Compound  Symmetry  Case  Theory  Average nearest-neighbour interatomic distance [Å]  Minimum distance from Sn to its nearest neighbors [Å]  d$_{max}$ from Sn to its first coordination shell [Å]
Sn$_{5}$Ge$_{4}$Si  Cm, no. 8  +3% [010] uniaxial strain, lateral dimensions fixed  DFT (r2SCAN)  2.566  2.634  2.849